DFT results

[vdW-DF-cx] Co5 Ti3 (P4/mmm) (remark: doubtful: it includes the strain energy of another functional's geometry): formation energy = -0.24 eV/atom
[TASK] Lu1 Sc1 Se4 Tl2 (P2/m): computed band gap = 1.69 eV